DFT results

- GaSeS in #53: TASK m_h* (harmonic average over directions) 0.662 mₑ
- Sr5Se4Te in #87: PBEsol m_h* (harmonic average over directions) 0.392 mₑ, shear modulus (VRH average) 27.31 GPa, Young's modulus (Voigt–Reuss–Hill average) 67.58 GPa, C11 92.77 GPa, C12 22.75 GPa
- CdZn4STe4 in #44: PBEsol m_h* (harmonic average over directions) 0.193 mₑ, shear modulus (VRH average) 23.01 GPa, Young's modulus (Voigt–Reuss–Hill average) 60.20 GPa, Poisson's ratio (Voigt–Reuss–Hill average) 0.308, longitudinal sound speed in the polycrystalline material 3.845 km s⁻¹, polycrystalline transverse sound velocity 2.025 km s⁻¹
- CdPbSSe in #160: mBEEF m_h* (harmonic average over directions) 0.816 mₑ